DFT results

Formula  Space group  Method  Remark  Result
Tl₄NaO₂I  C2/c  r2SCAN+rVV10  -  Young's modulus E 18 GPa
CuK₃Cl₅  C2/c  r2SCAN+rVV10  the magnetic order is undecided  largest local moment 0.57 Bohr magnetons; magnetization 0.05 T; E(lowest non-FM order) − E(FM) 0.0 meV per magnetic atom